formula & space group & functional & remark & formation energy [eV/atom] \\
\hline
monoclinic Al3B5N4As4 & Cm & r2SCAN & doubtful: it includes the strain energy of another functional's geometry & -0.30 \\
trigonal Ru2Pd5Ge2Si2 & P3m1 & LAK & doubtful: it includes the strain energy of another functional's geometry & -0.20 \\
trigonal CdZnSSe & P3m1 & vdW-DF & - & -0.82 \\
monoclinic Al7P4As2Sb & Cm & PBEsol & - & -0.44 \\